clean TiSi2(001) with the C54 structure, (benzene)(1,3-cyclohexadiene)ruthenium adsorbed, lateral cell area: 1.57 nm² by r2SCAN+rVV10 (remark: the adsorbed molecule has a nearly broken bond; the slab has a lower form) => shortest distance from the molecule's Ru to the surface's Si 2.24 Å, shortest distance from the molecule's C to the surface's Si 1.95 Å, shortest distance from the molecule's H to the surface's Ti 1.94 Å, relative lengthening of the molecule's most elongated Ru-C bond upon adsorption 90 %, net Bader charge of the adsorbed molecule -2.40 e